First-principles data

At the TASK level, a near-interfacial H_i defect in the SiO2-on-Si(001) structure (model #2) (Δz = 1.1 Å into Si from interface 1, 2 Si bonded in the +1 state, 1 Si in the -1 state) (remark: one site in one model; includes a wider rearrangement of the stack; its depth differs with its charge; the same calculation in HSE06 missed its lab check) shows a trap energy ET − EV for the +1/-1 transition, referenced to the Si valence band of 0.61 eV. At the HSE06 hybrid DFT level, interstitial H near the interface of Si3N4 on Si(111) (0.1 Å into the amorphous Si3N4 from interface 2, bonded to 1 N at charge +1, bonded to 1 Si at charge -1) (remark: one site in one model; this method missed its lab check) shows a trap energy ET − EV for the +1/0 transition, referenced to the Si valence band of 0.62 eV, a (+1/0) charge transition level below the CBM of Si of 0.50 eV, an E(+1/0) − EV, with EV of amorphous Si3N4 of 1.93 eV, a trap depth below the conduction band of amorphous Si3N4, +1/0 transition of 2.51 eV, a trap energy ET − EV for the 0/-1 transition, referenced to the Si valence band of 0.67 eV and a (0/-1) charge transition level below the CBM of Si of 0.46 eV. At the TASK level, an O vacancy with added 2 F near the interface of HfO2/SiO2 on Si(001) (model 2) (at a depth of 0.0 Å in Si, measured from interface 1 between its upper (001) face and SiO2) (remark: one site in one model; one charge is only metastable; the same calculation in HSE06 missed its lab check) shows a trap energy ET − EV for the +2/0 transition, referenced to the Si valence band of -0.38 eV and a trap energy ET − EV for the +1/0 transition, referenced to the Si valence band of -0.84 eV.